Simulation summary

Q: What does r²SCAN+SOC give for the AgBaZn2(11-20) surface in No. 160 (4.5 Å slab)?
A: The computed band gap is 0.00 eV.

Task: estimate the HSE06 result for CsRbCd2P2 in C2/m.
Answer: computed band gap 0.93 eV

Task: estimate the HSEsol result for the ordered K0.8Na0.2At(11-20) surface in No. 166 (7.5 Å slab).
Answer: computed band gap 3.43 eV

In the lab, bulk Li2O (Fm-3m) shows a band gap of 8.0 eV (single crystal).
Q: What does HISS give for the Li2O(001) surface in No. 136 (18.4 Å slab)?
A: The computed band gap is 5.16 eV.

Q: What does HSE06 give for CsF5KMoO in No. 44?
A: The computed band gap is 3.39 eV.

Q: What does HSE06 give for the Cd3SeTe4Zn2(100) surface in No. 44 (8.8 Å slab)?
A: The computed band gap is 2.22 eV.

Task: estimate the HISS+SOC result for a thin (11-20)-oriented layer of Ir2MgZn6 (~7 Å slab cut parallel to {10-10} of the hexagonal parent structure, with In occupying the outermost Zn sites).
Answer: computed band gap 0.00 eV

In experiments on bulk InAs0.4Sb0.6 (alloy, F-43m), the optical gap is 0.1 eV (298 K, approximate composition of gap minimum; may be raised by Moss-Burstein shift, optical absorption).
Q: What does PBEsol give for the (010) surface of In5As2Sb3 in Imm2 (11.2 Å film)?
A: The computed band gap is 0.38 eV.

As measured, bulk AgGaS2 (chalcopyrite, I-42d) has a band gap of 2.64 eV.
Q: What does MGGAC give for the AgGaS2(100) surface in No. 31 (5.8 Å slab)?
A: The computed band gap is 2.27 eV.

Task: estimate the HSE06 result for Al3Ga2Li3Pd in No. 189.
Answer: computed band gap 0.00 eV

Experiment gives MgSe (F-43m) a band gap of 4.05 eV (zinc blende, 300 K).
Task: estimate the r2SCAN result for zincblende MgSe in No. 216.
Answer: computed band gap 3.33 eV

Q: What does PBEsol give for the MgO4S(100) surface in No. 82 (10.4 Å slab)?
A: The computed band gap is 4.93 eV.

Q: What does r²SCAN-L give for HfMnSb2 in No. 164?
A: The computed band gap is 0.00 eV.

Q: What does HSE06 give for the BaFGaSb(100) surface in No. 129 (7.2 Å slab)?
A: The computed band gap is 0.00 eV.

Q: What does r²SCAN+SOC give for the (110) surface of La2PdGa in P4/mmm (10.3 Å film)?
A: The computed band gap is 0.00 eV.

Q: What does N12-SX give for Al3Ni2Pt2Si5 in No. 42?
A: The computed band gap is 0.00 eV.

Q: What does PBEsol give for the NiPt4V5(101) surface in No. 123 (7.9 Å slab)?
A: The computed band gap is 0.00 eV.

Q: What does HISS give for the BrHOSr(11-20) surface in No. 186 (8.3 Å slab)?
A: The computed band gap is 6.01 eV.

Q: What does HSE06 give for Mg3OSe5Zn3 in No. 155?
A: The computed band gap is 0.58 eV.

Task: estimate the N12-SX result for Ba3C3IrN3 in No. 176.
Answer: computed band gap 1.25 eV

Measurements on bulk Si (phase not stated) find a band gap of 1.12 eV (near room temperature).
Task: estimate the r2SCAN result for the (001) surface of Si in P21/m (15.7 Å film, hydrogen-capped).
Answer: computed band gap 0.54 eV

Task: estimate the EV93 result for TiWCo2Si4 in P2/m.
Answer: computed band gap 0.00 eV

Task: estimate the LDA result for the Bi2PdY(101) surface in No. 129 (8.2 Å slab).
Answer: computed band gap 0.00 eV

Q: What does HSEsol give for EuPd3 in No. 221?
A: The computed band gap is 0.00 eV.